Crystal & Case & Method & Remark & Initial-state Zn 1s core-level binding energy shift relative to the Zn average in the defect-free film [eV] & ΔE$_B$(Zn 1s, initial state) with respect to the same site in the defect-free cell [eV] \\
\hline
amorphous Ga-Zn oxide (Ga:Zn = 1:2) & Zn atom (bonded to 4 O; to 5 O without the defect; 3.22 Å from the defect) at an O vacancy (charge 0; the missing O was bonded to 1 Ga and 3 Zn; nearest metals Zn at 1.4 Å, Zn at 1.8 Å, Zn at 1.8 Å, Ga at 3.2 Å and Zn at 3.2 Å) & r2SCAN meta-GGA & not checked against measurements; a learned potential made the glass; includes a lasting rearrangement of the glass; with the core hole its sign may differ & 0.24 & 0.21 \\
amorphous indium-zinc oxide (1:5 In:Zn) & Zn atom (bonded to 5 O; to 4 O without the defect; 3.86 Å from the defect) at interstitial H (charge -1; as H on metal; nearest metals Zn at 1.7 Å, In at 1.9 Å, In at 2.8 Å, Zn at 2.8 Å and Zn at 2.9 Å) & r2SCAN meta-GGA & not checked against measurements; a learned potential made the glass; usually not the lowest form at this charge; without the cell's charged background, about 0.2 eV higher per unit of positive charge; with the core hole its sign may differ & -0.32 & -0.13 \\
a-In–Ga–Zn–O with cation ratio In:Ga:Zn = 2:1:3 & Zn atom (bonded to 4 O; 2.67 Å from the defect) at an O vacancy holding two H (charge 0; as two H on metals; the missing O was bonded to 3 In and 1 Zn; nearest metals In at 2.0 Å, Zn at 2.3 Å, In at 2.5 Å, In at 2.5 Å and Zn at 2.6 Å) & r2SCAN meta-GGA & not checked against measurements; a learned potential made the glass; with the core hole its sign may differ & 0.02 & 0.15 \\
amorphous gallium-zinc oxide (1:5 Ga:Zn) & Zn atom (bonded to 4 O; 3.78 Å from the defect) at interstitial H (charge +1; as a hydroxyl; nearest metals Zn at 2.3 Å, Zn at 2.4 Å, Zn at 2.4 Å, Ga at 2.6 Å and Zn at 3.1 Å) & r2SCAN meta-GGA & not checked against measurements; a learned potential made the glass; includes a lasting rearrangement of the glass; without the cell's charged background, about 0.2 eV higher per unit of positive charge; with the core hole its sign may differ & -0.18 & 0.02 \\
amorphous indium-zinc oxide (1:3 In:Zn) & Zn atom (bonded to 4 O; 2.13 Å from the defect) at an O vacancy (charge +2; the missing O was bonded to 1 In and 3 Zn; nearest metals Zn at 2.1 Å, Zn at 2.1 Å, In at 2.5 Å, Zn at 2.8 Å and In at 3.3 Å) & r2SCAN meta-GGA & not checked against measurements; a learned potential made the glass; without the cell's charged background, about 0.2 eV higher per unit of positive charge; with the core hole its sign may differ & 0.66 & 0.31 \\